With TM, we obtain for Ba₂Au₆Tl₅In (Pm) (remark: doubtful: it includes the strain energy of another functional's geometry) a mixing enthalpy with respect to Pmmn BaAu₃In₃ and Pmmn BaAu₃Tl₃ of 1.418 meV atom⁻¹.